DFT results

DD-r2SCANH run on cristobalite-type BPO4 (space group I-4) finished: calculated band gap = 12.11 eV
DFT-r2SCAN run on MoZnGa2 (space group I4/mmm, No. 139) finished: density = 8.57 g/cm^3, cohesive energy (E_coh) = 3.35 eV atom⁻¹, DOS at the Fermi level = 0.087 per eV per atom